{"formula": "calcite-type FeBO3", "sg": "R-3c", "case": "manganese at the iron position, sublattice concentration 1/8", "xc": "HSE03", "remark": "doubtful", "calculated widest gap near the Fermi level [eV]": 1.372}
{"formula": "Sr2MnZnO2S2", "sg": "Cm", "case": "neutral manganese-site vacancy, 32-atom supercell", "xc": "r2SCAN+rVV10", "calculated widest gap near the Fermi level [eV]": 1.662, "calculated gap between filled and empty levels [eV]": 0.089}
{"formula": "CdHg3Zn4Te8", "sg": "Pmm2", "case": "neutral Te vacancy (next to 1 Cd, 2 Hg and 1 Zn), 32-atom cell", "xc": "HSE06", "calculated widest gap near the Fermi level [eV]": 0.599, "calculated gap between filled and empty levels [eV]": 0.599}
{"formula": "Si6Ge5Sn", "sg": "Pm", "case": "B substituting for Si (site 4 of 6), 1 in 24", "xc": "optPBE-vdW", "calculated widest gap near the Fermi level [eV]": 0.315, "calculated gap between filled and empty levels [eV]": 0.000}
{"formula": "GdZnAsO", "sg": "P4/nmm", "xc": "DD-PBE0", "calculated widest gap near the Fermi level [eV]": 1.397, "calculated gap between filled and empty levels [eV]": 1.397, "largest spin moment on one atom [μB]": 6.884}
{"formula": "Cd5Zn3S7Te", "sg": "Cm", "case": "neutral sulfur-site vacancy (site 5 of 5), 32-atom supercell", "xc": "HSE06", "calculated widest gap near the Fermi level [eV]": 1.733, "calculated gap between filled and empty levels [eV]": 1.733}
{"formula": "β-TaNO", "sg": "P21/c", "xc": "TPSSh", "calculated widest gap near the Fermi level [eV]": 2.724, "calculated gap between filled and empty levels [eV]": 2.724, "measured": "band gap = 2.5 eV (approximate value)"}
{"formula": "HgAlSCl", "sg": "P3m1", "xc": "r2SCAN+D3(BJ)", "calculated widest gap near the Fermi level [eV]": 1.677, "calculated gap between filled and empty levels [eV]": 1.677}